Computed values

Crystal; Symmetry; Functional; Result
Sc2Hf4In3N3; C2/c; r²SCAN; "In 5p PDOS per atom integrated over occupied states 2.3; occupied In 5p band centre relative to EF -2.89 eV; N 2p PDOS per atom integrated over occupied states 4.1; occupied N 2p band centre relative to EF -5.46 eV"
TlNpNbO6; P-31c; r2SCAN+U; "Tl 6s PDOS per atom integrated over occupied states 1.9; Tl 6s-band center vs. VBM (occupied states) -2.37 eV; Tl 6p PDOS per atom integrated over occupied states 0.4; Tl 6p-band center vs. VBM (occupied states) -3.10 eV; Np 6d PDOS per atom integrated over occupied states 1.6; Np 6d-band center vs. VBM (occupied states) -3.96 eV"
HfNbCu2Sn4; P4mm; r²SCAN; "Hf 5d PDOS per atom integrated over occupied states 3.3; occupied Hf 5d band centre relative to EF -2.35 eV; Nb 4d PDOS per atom integrated over occupied states 4.5; occupied Nb 4d band centre relative to EF -2.16 eV; Cu 3d PDOS per atom integrated over occupied states 9.7; occupied Cu 3d band centre relative to EF -3.39 eV"
CrCl3·6H2O; C2/c; r2SCAN+U+rVV10; "Cr 3d PDOS per atom integrated over occupied states 4.1; Cr 3d-band center vs. VBM (occupied states) -2.05 eV; O 2p PDOS per atom integrated over occupied states 5.0; O 2p-band center vs. VBM (occupied states) -5.05 eV; H 1s PDOS per atom integrated over occupied states 0.4; H 1s-band center vs. VBM (occupied states) -7.67 eV"
NpSbSe4; C2/m; r2SCAN+rVV10; "Se 4p PDOS per atom integrated over occupied states 4.3; occupied Se 4p band centre relative to EF -2.22 eV"
Zr10VBi5; I422; r²SCAN; "Zr 4d PDOS per atom integrated over occupied states 3.2; occupied Zr 4d band centre relative to EF -1.61 eV; V 3d PDOS per atom integrated over occupied states 3.8; occupied V 3d band centre relative to EF -1.45 eV; Bi 6s PDOS per atom integrated over occupied states 1.6; occupied Bi 6s band centre relative to EF -11.81 eV"
Li3CaReN3; R-3; r²SCAN; "Re 5d PDOS per atom integrated over occupied states 5.0; Re 5d-band center vs. VBM (occupied states) -4.72 eV; N 2p PDOS per atom integrated over occupied states 4.5; N 2p-band center vs. VBM (occupied states) -3.86 eV"
BaSrAl4; Imm2; r²SCAN; "Ba 5p PDOS per atom integrated over occupied states 5.9; occupied Ba 5p band centre relative to EF -13.93 eV; Al 3p PDOS per atom integrated over occupied states 2.6; occupied Al 3p band centre relative to EF -2.43 eV"
ScMgRh2; P4/mmm; r²SCAN; "Sc 3d PDOS per atom integrated over occupied states 1.8; occupied Sc 3d band centre relative to EF -2.30 eV; Rh 4d PDOS per atom integrated over occupied states 8.6; occupied Rh 4d band centre relative to EF -2.19 eV"
Y2ZnAl2; P4/mbm; r²SCAN; "Y 4d PDOS per atom integrated over occupied states 2.2; occupied Y 4d band centre relative to EF -1.44 eV; Zn 3d PDOS per atom integrated over occupied states 9.9; occupied Zn 3d band centre relative to EF -7.13 eV; Al 3p PDOS per atom integrated over occupied states 2.5; occupied Al 3p band centre relative to EF -2.14 eV"
FeGaAl; Pmmm; r²SCAN; "Al 3p PDOS per atom integrated over occupied states 2.1; occupied Al 3p band centre relative to EF -3.93 eV"
Sc2Ga8Al; P4/mmm; r²SCAN; "Al 3p PDOS per atom integrated over occupied states 1.9; occupied Al 3p band centre relative to EF -4.72 eV"
Sc2Ir5InB2; P4/mbm; r²SCAN; "Sc 3d PDOS per atom integrated over occupied states 1.8; occupied Sc 3d band centre relative to EF -2.87 eV; Ir 5d PDOS per atom integrated over occupied states 8.0; occupied Ir 5d band centre relative to EF -3.42 eV; In 5s PDOS per atom integrated over occupied states 1.0; occupied In 5s band centre relative to EF -7.26 eV"
Cs2As2Te5; P-1; r2SCAN+rVV10; "Te 5s PDOS per atom integrated over occupied states 1.9; Te 5s-band center vs. VBM (occupied states) -10.67 eV; Te 5p PDOS per atom integrated over occupied states 4.3; Te 5p-band center vs. VBM (occupied states) -2.19 eV"
Hf6ZnIn5; Cmmm; r²SCAN; "Hf 5d PDOS per atom integrated over occupied states 3.2; occupied Hf 5d band centre relative to EF -1.76 eV; Zn 3d PDOS per atom integrated over occupied states 9.9; occupied Zn 3d band centre relative to EF -7.20 eV; In 5s PDOS per atom integrated over occupied states 1.0; occupied In 5s band centre relative to EF -6.37 eV"
Rh2Ga5; C2/c; r²SCAN; "Rh 4d PDOS per atom integrated over occupied states 8.4; occupied Rh 4d band centre relative to EF -3.27 eV; Ga 4s PDOS per atom integrated over occupied states 1.1; occupied Ga 4s band centre relative to EF -6.82 eV; Ga 4p PDOS per atom integrated over occupied states 1.9; occupied Ga 4p band centre relative to EF -4.27 eV"
LaIn3S6; P21/m; r²SCAN; "La 5d PDOS per atom integrated over occupied states 1.8; La 4f PDOS per atom integrated over occupied states 0.2; La 4f-band center vs. VBM (occupied states) -1.58 eV; In 5s PDOS per atom integrated over occupied states 0.9; In 5s-band center vs. VBM (occupied states) -5.94 eV; In 5p PDOS per atom integrated over occupied states 1.5"
Sr3Mg2Zn9; Immm; r²SCAN; "Zn 3d PDOS per atom integrated over occupied states 10; occupied Zn 3d band centre relative to EF -7.35 eV"
Zr4GaN2; Cmcm; r²SCAN; "Zr 4d PDOS per atom integrated over occupied states 2.8; occupied Zr 4d band centre relative to EF -2.63 eV; Ga 4s PDOS per atom integrated over occupied states 1.1; occupied Ga 4s band centre relative to EF -6.95 eV; Ga 4p PDOS per atom integrated over occupied states 2.4; occupied Ga 4p band centre relative to EF -2.35 eV"
UCoGa; P-62m; r²SCAN; "U 6d PDOS per atom integrated over occupied states 3.0; occupied U 6d band centre relative to EF -2.72 eV; U 5f PDOS per atom integrated over occupied states 2.9; occupied U 5f band centre relative to EF -0.92 eV; Co 3d PDOS per atom integrated over occupied states 7.8; occupied Co 3d band centre relative to EF -1.96 eV"
Zr2Au4Zn3; C2/m; r²SCAN; "Zr 4d PDOS per atom integrated over occupied states 3.4; occupied Zr 4d band centre relative to EF -2.58 eV; Au 5d PDOS per atom integrated over occupied states 9.6; occupied Au 5d band centre relative to EF -5.16 eV; Zn 3d PDOS per atom integrated over occupied states 10; occupied Zn 3d band centre relative to EF -7.64 eV"
SrCaS2; P63/mmc; r2SCAN+rVV10; "S 3p PDOS per atom integrated over occupied states 5.5; S 3p-band center vs. VBM (occupied states) -1.46 eV"
MgZn2Ga6; C2/c; r²SCAN; "Zn 3d PDOS per atom integrated over occupied states 9.9; occupied Zn 3d band centre relative to EF -7.74 eV; Ga 4s PDOS per atom integrated over occupied states 1.2; occupied Ga 4s band centre relative to EF -6.25 eV; Ga 4p PDOS per atom integrated over occupied states 2.4; occupied Ga 4p band centre relative to EF -3.71 eV"
La4Ru2Sn; Cc; r²SCAN; "Sn 5s PDOS per atom integrated over occupied states 1.3; occupied Sn 5s band centre relative to EF -7.20 eV; Sn 5p PDOS per atom integrated over occupied states 2.9; occupied Sn 5p band centre relative to EF -1.89 eV"